Task: estimate the r²SCAN result for the Sc-Ir-Ga compound Sc5IrGa4 (P4/mmm).
Answer: permittivity at 633 nm (ε1) -1.1 and permittivity at 633 nm (ε2) 26

Q: What does r²SCAN give for the Ca-Ga-Al compound CaGa6Al2 (Immm)?
A: The permittivity at 633 nm (ε1) is -7.5 and the permittivity at 633 nm (ε2) is 40.